Q: What does r²SCAN give for W₇Mo₂₄Pt (space group Fm3̄m, cubic)?
A: The D_calc is 12.51 g/cc, the energy above the lowest-energy combination of other phases is 35 meV per atom, the cohesive energy is 6.13 eV atom⁻¹ and the DOS(EF) is 0.68 per eV per atom.

Task: estimate the r²SCAN+U result for double perovskite barium zinc tungstate.
Answer: D_calc 7.67 g/cc and energy above the lowest-energy combination of other phases -17 meV per atom

Task: estimate the r²SCAN result for GeSiO₄ (space group P3₁21, trigonal).
Answer: D_calc 3.50 g/cc, energy above the lowest-energy combination of other phases 41 meV per atom and cohesive energy 5.70 eV atom⁻¹

Task: estimate the r²SCAN result for Dy₃Co₂In₂ (space group Cmmm, orthorhombic).
Answer: D_calc 8.84 g/cc, energy above the lowest-energy combination of other phases 6 meV per atom and DOS(EF) 0.47 per eV per atom